First-principles data

Ca2Cu3AuSn4 (P-4m2); r²SCAN; calculated energy gap: 0.00 eV
AgZnGaSe₃ (Cm, #8); HSE; calculated energy gap: 1.14 eV
YAl₃N₄ (Cm, #8); GW (G0W0@r²SCAN); calculated energy gap: 4.10 eV
VP4O12 (Pbcn); HSE; calculated energy gap: 2.94 eV
Hf2RhGa2 (C2/m); r²SCAN; calculated energy gap: 0.00 eV
K2Cu2PuSe4 (C2/m); HSE; calculated energy gap: 0.58 eV
Mg₃VH₇ (P6₃/mmc, #194); HSE; calculated energy gap: 0.00 eV
C10H12IN3O (P-1); HSE; calculated energy gap: 3.34 eV
TlMnF4 (C2/c); HSE; calculated energy gap: 3.57 eV
RbYBe₂Cl₈ (R3̄, #148); HSE; calculated energy gap: 5.28 eV
C₈H₄FN₃O₃ (P1̄, #2); HSE; calculated energy gap: 3.09 eV
InTaO₄ (Cmmm, #65); r²SCAN; calculated energy gap: 3.05 eV
Li4CrW3O12 (P1); r²SCAN+U; calculated energy gap: 1.23 eV
CaPbInCl₅ (C2/c, #15); r²SCAN+rVV10; calculated energy gap: 3.48 eV
Rb2BaNpO5 (Immm); r²SCAN+U; calculated energy gap: 2.82 eV
Tl₂NiGeO₆ (C2/m, #12); HSE; calculated energy gap: 1.47 eV
C₆H₈Br₂Cl₄N₄Pd (C2/c, #15); r²SCAN+rVV10; calculated energy gap: 2.03 eV
NaAuF₅ (P1̄, #2); r²SCAN; calculated energy gap: 2.14 eV
Rb₂HgPb (Cmcm, #63); r²SCAN; calculated energy gap: 0.34 eV
Al₂TeO₆ (P4₂/mnm, #136); HSE; calculated energy gap: 4.23 eV
GeVTe₆ (C2/m, #12); HSE; calculated energy gap: 0.38 eV
MnTaTe4 (P-3m1); HSE; calculated energy gap: 0.00 eV
Ba5Ga5As (P-6m2); r²SCAN; calculated energy gap: 0.00 eV
YRuAsO (P4/nmm); r²SCAN; calculated energy gap: 0.00 eV